Computed values

HfZrNi4Ga2 (space group P-6m2) was studied in DFT (r2SCAN), where its theoretical energy gap including spin-orbit interaction equals 0.00 eV. Within DFT (r2SCAN), tetragonal Ru2BaGe2B (space group P4/mmm, tetragonal) is found to have a mean Bader effective charge Q_B of Ba of 1.28 e, a mean Bader effective charge Q_B of Ru of -0.33 e, a mean Bader effective charge Q_B of Ge of -0.21 e and a mean Bader effective charge Q_B of B of -0.20 e. Within DFT (r2SCAN), monoclinic Al2ZnSr2 (space group C2/m, monoclinic) is found to have a dip position in the reflection spectrum of 560 nm and a dip reflectance of 50 %. Sc4AuGeC2 (space group P-6m2) was studied in DFT (r2SCAN), where its worst-axis ρ_0λ equals 228 ×10⁻¹⁶ Ω m² and its degree of spin polarization of the current equals -4 %. Within hybrid DFT (HSE06), orthorhombic Hf3O3N2 (space group Cmc2_1, orthorhombic) is found to have a theoretical band gap of 4.58 eV. Within r2SCAN+rVV10, Ta2NbTe6 (space group C2/m) is found to have an abs(C_Q) for Nb of 46.7 MHz and a highest NQR transition frequency for Nb of 7.17 MHz. cubic RuCoMnV (space group F-43m, cubic) was studied in r2SCAN with spin–orbit coupling, where its spin part of the magnetisation equals 1.13 T. orthorhombic MoTm2SbO8 (space group Cmmm, orthorhombic) was studied in r2SCAN+U, where its Mo–O nearest-neighbor distance equals 1.88 Å, its Sb–O nearest-neighbor distance equals 1.95 Å and its Tm–O nearest-neighbor distance equals 2.15 Å. Within DFT (r2SCAN), LuZn3GaO6 (space group R3m) is found to have a V/N of 11.9 Å³/atom. Within DFT (r2SCAN), VWRh6 (space group P4/mmm) is found to have an ε_1 at 633 nm of 2.7 and an imaginary part of the dielectric function at 633 nm of 59. monoclinic AlAu2Sr2 (space group C2/c, monoclinic) was studied in DFT (r2SCAN), where its ΔH_f equals -0.69 eV/atom. BaGa4Sb2O12 (space group I4/m) was studied in DFT (r2SCAN), where its first-order pressure coefficient of the electronic gap equals 54.4 meV/GPa, its theoretical slope of E_g versus the natural logarithm of volume equals -8.10 eV, its theoretical a_V (lowest direct gap) equals -8.10 eV and its bulk modulus equals 149 GPa. tetragonal PdRh4Ni (space group P4/mmm, tetragonal) was studied in DFT (r2SCAN), where its imaginary part of the interband dielectric function at 3 eV equals 15 and its imaginary part of the interband dielectric function at 5 eV equals 4.4. M-terbium tantalate was studied in DFT (r2SCAN) (remark: 4f levels left out), where its first-order pressure coefficient of the electronic gap equals -0.3 meV/GPa, its theoretical slope of E_g versus the natural logarithm of volume equals 0.06 eV, its theoretical a_V (lowest direct gap) equals 0.69 eV and its bulk modulus equals 164 GPa. Na3ZnH5 (space group I4/mcm) was studied in r2SCAN shifted to the HSE06 gap, where its direct absorption onset at α = 1 μm⁻¹ equals 5.08 eV, its theoretical absorption edge offset above E_g equals 0.63 eV, its direct absorption onset at α = 10 μm⁻¹ equals 5.23 eV, its optical absorption coefficient for vertical transitions at a wavelength of 589 nm equals 0.00 per μm and its ideal solar cell efficiency for a 0.5 μm thick absorber with direct absorption only equals 0.0 %. scheelite-type zirconium silicate was studied in DFT (r2SCAN), where its V_zz(O) equals 6.31 ×10²¹ V/m², its O-site field-gradient asymmetry parameter equals 0.92, its abs(C_Q) for O equals 3.90 MHz and its highest NQR transition frequency for O equals 1.05 MHz. Within DFT (r2SCAN), rhombohedral potassium hexafluorobromate (space group R-3m, rhombohedral) is found to have an energy separation between the two highest valence bands of 1.45 eV. Within DFT (r2SCAN), monoclinic Mn8Hf3Sc (space group Cm, monoclinic) is found to have a B_0 of 79 GPa. hexagonal Al3OsSc3Si2 (space group P-62m, hexagonal) was studied in DFT (r2SCAN), where its imaginary part of the interband dielectric function at 3 eV equals 19 and its imaginary part of the interband dielectric function at 5 eV equals 10. La8IrSn2 (space group C2/m) was studied in DFT (r2SCAN), where its total spin mag. moment incl. SO coupling equals 0.61 μB per formula unit. Within r2SCAN+rVV10, K2AmCl8 (space group C2/m) is found to have a V/N of 31.4 Å³/atom. Within DFT (r2SCAN), BaNi3Sb2 (space group C2/m) is found to have a V/N of 21.0 Å³/atom. Within r2SCAN+rVV10, Ba3ScP3 (space group P21/c) is found to have a bulk/shear modulus ratio of 2.64, a P-wave velocity V_P of 3.87 km s⁻¹, a transverse elastic wave velocity v_t of 1.94 km s⁻¹, an average sound velocity of 2.18 km s⁻¹, a Debye temperature of 203 K and an amorphous limit of the lattice thermal conductivity of 0.42 W/mK. monoclinic CuAs7PS7Cl (space group P2_1/c, monoclinic) was studied in r2SCAN+rVV10, where its ΔH_f equals -0.24 eV/atom. K2TeAt4 (space group I4/mmm) was studied in r2SCAN+rVV10, where its average atomic basin volume of potassium from Bader analysis equals 23.5 Å3, its average atomic basin volume of tellurium from Bader analysis equals 43.2 Å3 and its average atomic basin volume of astatine from Bader analysis equals 56.6 Å3. RbTmSnBr6 (space group P312) was studied in r2SCAN+rVV10, where its Br 4p electron count per atom (filled states) equals 5.4 and its normalized first moment of the occupied Br 4p projected density of states about the VBM equals -2.14 eV. Within hybrid DFT (HSE06), triclinic C16H14F2N2O2 (space group P-1, triclinic) is found to have a theoretical min. direct gap of 4.54 eV and a theoretical energy gap including spin-orbit interaction of 4.52 eV. monoclinic IrNiSe4 (space group P2/m, monoclinic) was studied in r2SCAN+rVV10, where its DOS at the Fermi level equals 0.33 per eV per atom. Within DFT (r2SCAN), V2MnRu5 (space group I4/mmm) is found to have a modulus of rigidity of 84.1 GPa, a Young's modulus (Y) of 227 GPa, a Poisson ratio of 0.35, a D_calc of 10.2 g/cm^3, a bulk modulus of 249 GPa and a universal anisotropy factor A_U of 3.6. Within DFT (r2SCAN), Sc2Zr3Ni2 (space group C2/m) is found to have an elastic constant C46 of -10.8 GPa. orthorhombic NiHfSi (space group Pnma, orthorhombic) was studied in DFT (r2SCAN), where its lightness in the CIE L*a*b* color space equals 76, its redness (a*) equals 1, its CIELAB yellow-blue coordinate b* equals 4 and its chroma C* equals 5. RaPb2O2Te (space group P21/m) was studied in r2SCAN+rVV10, where its average atomic basin volume of radium from Bader analysis equals 29.9 Å3, its average atomic basin volume of lead from Bader analysis equals 27.9 Å3, its average atomic basin volume of oxygen from Bader analysis equals 15.6 Å3 and its average atomic basin volume of tellurium from Bader analysis equals 46.8 Å3.